crystal, symmetry, system, theory, N↑ − N↓ summed over all C atoms [electrons], N↑ − N↓ summed over all F atoms [electrons], N↑ − N↓ summed over all Si atoms [electrons]
4H-SiC, P63mc, "F–vacancy complex (F_C–Va_C), kk configuration on the C sublattice in 4H, 0 charge state, total spin 1/2, near-C1 symmetry", PBEsol on HSE06 geometries, 0.23, 0.09, 0.68